Calculated properties

ZrTi2PtSi4 (space group Pm, monoclinic), -1.5% biaxial strain in the (001) plane
functional: GGA-PBE
N(E) within ~0.2 eV of EF: 0.539 states/eV per atom

Ta3WMo2 (space group Amm2, orthorhombic)
functional: GGA-PBEsol
N(E) within ~0.2 eV of EF: 0.659 states/eV per atom